Boltzmann equation in PET-OMat, on a structure that the potential relaxed and DFT didn't predicts that monoclinic Sm3AsO7 in C2/m, #12 (temperature: 300) has a mean lattice thermal conductivity at 300 K by the Boltzmann equation in a learned potential of 2.19 W/(m K), a lattice thermal conductivity in its best direction at 300 K by the Boltzmann equation in a learned potential of 2.67 W/(m K), a lattice thermal conductivity in its worst direction at 300 K by the Boltzmann equation in a learned potential of 1.67 W/(m K), a ratio of the best direction's lattice thermal conductivity to the worst's at 300 K by the Boltzmann equation in a learned potential of 1.60, a mean lattice thermal conductivity with one isotope of each element at 300 K by the Boltzmann equation in a learned potential of 2.20 W/(m K) and a mean width of the phonons, as a share of their frequency, at 300 K by the Boltzmann equation in a learned potential of 2.29 %.
r2SCAN predicts that a (211) slab of cubic Sc3Ir4In in Im-3m, #229 has a work function of 4.05 eV.
r2SCAN gives LuB4 in P4/mbm a formation energy of -0.60 eV/atom.
r2SCAN predicts that a (110) slab of cubic LiCo2Si in Fm-3m, #225 (treated as non-magnetic) has a work function of 3.87 eV.
r²SCAN+rVV10 predicts that rhombohedral La3Mg2P2S2 in R-3m, #166 has a volume of 23.5 Å³/atom.
r2SCAN predicts that monoclinic RhIrSb2Se2 in P21, #4 has a calculated least direct gap of 1.36 eV.
r²SCAN+rVV10 predicts that a (2-1-11) slab of trigonal LiLa3Y3Al3Se14 in P3, #143 has a surface energy of 0.72 J/m2.
r2SCAN gives trigonal TmHF2 in P-3m1, #164 a shear modulus of 40.9 GPa and a Young's modulus of 103 GPa.
r2SCAN predicts that hexagonal DyTaB4 in P6/mmm, #191 has a shear modulus of 227 GPa and a Young's modulus of 516 GPa.
r²SCAN+rVV10 predicts that rhombohedral Bi2GaAsTe6 in R-3, #148 has a volume of 33.8 Å³/atom.
r2SCAN gives a (10-11) slab of rhombohedral CuNbO3 in R-3c, #167 a surface energy of 0.78 J/m2.
DD-r²SCANH with spin-orbit coupling predicts that rhombohedral ordered In0.75Ga0.25Se0.125S0.875 in R3m, #160 has an excess of the least direct gap over the band gap by DD-r2SCANH of 0.00 eV.
r²SCAN+D4 gives monoclinic (CO2)(BF3)(CF4)(ClO2F)2 in C2, #5 a net magnetic moment of 0.00 μB/atom.
PBEsol predicts that rhombohedral K3C4S in R-3m, #166 has a bulk modulus of 33 GPa.
r2SCAN predicts that monoclinic TiSn5O3 in P21, #4 has a density of 5.27 g/cm³, an energy above competing phases of 127 meV/atom, a cohesive energy of 4.57 eV/atom and a states at Fermi level of 0.00 per eV per atom.
r²SCAN+rVV10 predicts that RbPrCdS3 in Cmcm has a formation energy of -1.63 eV/atom.
r²SCAN+rVV10 gives TeSe2 in P-3m1 a bulk modulus of 31 GPa.
r2SCAN gives a (211) slab of cubic ZnS (zinc sulfide) in Pa-3, #205 a surface energy of 0.52 J/m2.
r²SCAN+DMFT at 600 K gives tetragonal TlNi4O8 in I4/m, #87 (double counting: following, bands: r2scan, kelvin: 600) (remark: with mostly assumed scattering) a paramagnet's electronic thermal conductivity at 600 K by DMFT of 7.5 W/(m K).
PBEsol predicts that cubic CrAl4 in Im-3m, #229 has a net magnetic moment of 0.00 μB/atom.
r2SCAN predicts that rhombohedral CaNd3Te4 in R-3m, #166 has a shear modulus of 25 GPa and a Young's modulus of 65 GPa.
r²SCAN+rVV10 gives tetragonal Pb12Bi2Se15 in I4/m, #87 a net magnetic moment of 0.00 μB/atom.
r2SCAN predicts that cubic MnCu7 in Fm-3m, #225 has a bulk modulus of 149 GPa.
r²SCAN+U predicts that orthorhombic Gd2CuTiO6 in Pmc21, #26 has a lowest optical vibration at Γ of 57 cm⁻¹.
r2SCAN gives orthorhombic Ni2Pt in Immm, #71 a density of 14.04 g/cm³, an energy above competing phases of 15 meV/atom, a cohesive energy of 5.08 eV/atom and a states at Fermi level of 1.12 per eV per atom.
Eliashberg theory (on r²SCAN's linear response, with PBEsol's spin-orbit correction) predicts that trigonal Ge2Te3 in P-31m, #162 has a product of λ and the phonons' mean square energy in r2SCAN, with any correction for spin-orbit coupling of 80 meV² and a logarithmic mean energy of the phonons that couple in r2SCAN, with any correction for spin-orbit coupling of 8.5 meV.
r2SCAN predicts that HgMn2S3 in P3m1 has a calculated band gap of 0.95 eV.
a model fitted to full electron-phonon transport (PBEsol, on bands fitted to HSE06's) gives NbFeSb in F-43m (carriers: electrons) a best power factor with electrons, as a mean over directions, by a model fitted to full matrix elements of 42 μW/(cm K²).
PBEsol predicts that Si3C4P in P-43m has a formation energy of -0.05 eV/atom.
r²SCAN+rVV10 predicts that monoclinic Pb6S5 in C2/m, #12 has a shear modulus of 19 GPa and a Young's modulus of 51 GPa.
r2SCAN gives GeSiC2 in Pmc21 a shear modulus of 181 GPa and a Young's modulus of 421 GPa.
HSE06 gives rhombohedral Ca2BC3O5N3 in R3, #146 a formation energy of -1.65 eV/atom.